At the r2SCAN level, Na2HgSnSe4 (I-4) shows a shear modulus of 7 GPa and a Young's modulus of 19 GPa.
According to r2SCAN+rVV10, the (100) surface of rock-salt CaTe (Fm-3m) has an E_surf of 0.46 J m-2.
At the MPB, on r2SCAN+rVV10 with the gap of HSE06 level, monoclinic gallium telluride (C2/m) (remark: the shortest wavelength that was tried) shows a minimum wavelength for anomalous GVD in a waveguide of 819 nm.
At the r2SCAN level, Ni6ZnSb (P-6m2) shows a √⟨v_F²⟩ of 2.42 10⁵ m/s, a plasma frequency along the a axis of 2.41 eV, a plasma frequency ωp along b of 2.41 eV and a plasma frequency ωp along c of 3.51 eV.